Computed values

Formula  System  Functional  Remark  Result
a-SiC:H (42 at.% H, Si40C44H60)  reaction Si-H + HBr → Si-Br + H2 of one molecule with one Si-H bond, at one 1.49 Å bond picked for a low transition state, with the attacked Si bonded to 1 H and 3 C, and the leaving H to 1 Si, before the molecule comes  r²SCAN+rVV10  the glass is a bond-switching model  Bader atomic charge Q of the attacked silicon centre 2.72 e; atoms-in-molecules (AIM) net charge of the leaving hydrogen -0.67 e
a-SiBCN (8 at.% H, Si28B24N54C8H10 supercell)  reaction Si-N + CH3OH → Si-OCH3 + H-N of one molecule with one Si-N bond, at one 1.84 Å bond picked for a low transition state and for a low product, with the attacked Si bonded to 4 N, and the leaving N to 3 Si at angles of 108° and 129° to the bond, in the product  r²SCAN+rVV10  the glass is a bond-switching model  Bader atomic charge Q of the attacked silicon centre 3.13 e; atoms-in-molecules (AIM) net charge of the leaving nitrogen -2.01 e; net Bader charge on the reacting molecule's O -1.41 e; net atomic charge of the transferred H from Bader analysis 0.48 e
amorphous carbon-doped silicon oxide (SiCOH) with a methyl/Si molar ratio of one third (represented by Si30C10O55H30)  reaction Si-CH3 + HBr → Si-Br + CH4 of one molecule with one Si-CH3 bond, after the molecule has cleaved one typical 1.83 Å bond between the attacked Si center with 3 O and 1 C ligands and a leaving C connected to 3 H and 1 Si at 110, 111 and 111 degrees to that bond  r²SCAN+rVV10  the glass is a bond-switching model  Bader atomic charge Q of the attacked silicon centre 3.14 e; net Bader charge on the reacting molecule's Br -0.71 e
amorphous-phase Si2N2O  reaction Si-N + CH3OH → Si-OCH3 + H-N of one molecule with one Si-N bond, at one 1.74 Å bond picked for a low product, with the attacked Si bonded to 1 O and 3 N, and the leaving N to 3 Si at angles of 115° and 121° to the bond, before the molecule comes  r²SCAN+rVV10  a learned potential made the glass  Bader atomic charge Q of the attacked silicon centre 3.10 e; atoms-in-molecules (AIM) net charge of the leaving nitrogen -2.29 e
non-crystalline SiOₓ of composition x = 1.75 (Si40O70 cell)  reaction Si-O + HBr → Si-Br + H-O of one molecule with one Si-O bond, post-reaction structure for a 1.62 Å scissile bond chosen as representative, where the attacked silicon had 4 O ligands and the leaving oxygen bound 2 Si at 127° to the bond  r²SCAN+rVV10  the glass is a bond-switching model; the attacked bond doesn't fully break  Bader atomic charge Q of the attacked silicon centre 3.14 e; atoms-in-molecules (AIM) net charge of the leaving oxygen -1.55 e; net Bader charge on the reacting molecule's Br -0.68 e; net atomic charge of the transferred H from Bader analysis 0.70 e
amorphous HfSiO4  reaction Si-O + HCl → Si-Cl + H-O of one molecule with one Si-O bond, at one 1.62 Å bond picked as typical, with the attacked Si bonded to 4 O, and the leaving O to 2 Si at an angle of 138° to the bond, in the product  r²SCAN+rVV10  a learned potential made the glass; other bonds change too; the attacked bond doesn't fully break  Bader atomic charge Q of the attacked silicon centre 3.19 e; atoms-in-molecules (AIM) net charge of the leaving oxygen -1.49 e; net Bader charge on the reacting molecule's Cl -0.76 e; net atomic charge of the transferred H from Bader analysis 0.67 e
p-OSG (SiCOH) with 2 CH3 per 3 Si (cell composition Si27C18O45H54)  reaction Si-CH3 + H2S → Si-SH + CH4 of one molecule with one Si-CH3 bond, prior to the molecule's approach to one 1.84 Å bond taken as typical, where the attacked silicon bonds to 3 O and 1 C and the departing carbon to 3 H and 1 Si, making angles of 110°, 111° and 111° with the bond  r²SCAN+rVV10  the glass is a bond-switching model  Bader atomic charge Q of the attacked silicon centre 3.15 e; atoms-in-molecules (AIM) net charge of the leaving carbon -0.77 e
H12Si108 model of a-Si:H with 10% H  reaction Si-Si + HCl → Si-Cl + H-Si of one molecule with one Si-Si bond, at one 2.29 Å bond picked as typical, with the attacked Si bonded to 1 H and 3 Si, and the leaving Si to 4 Si at angles of 103°, 113° and 123° to the bond, with the molecule beside it, before it reacts  r²SCAN+rVV10  a learned potential made the glass  Bader atomic charge Q of the attacked silicon centre 0.36 e; atoms-in-molecules (AIM) net charge of the leaving silicon -0.14 e; net Bader charge on the reacting molecule's Cl -0.36 e; net atomic charge of the transferred H from Bader analysis 0.28 e